[r2SCAN meta-GGA] RbNiCl3 [P63/mmc], neutral Rb vacancy, 30-atom cell: average outward displacement of the defect's nearest neighbors = 0.041 Å, largest displacement of a host atom = 0.066 Å
[DFT (PBE)] AlB2-type YB2, neutral interstitial C atom (C_i), under -1% of biaxial strain in the (0001) plane, 36-atom cell: largest displacement of a host atom = 0.464 Å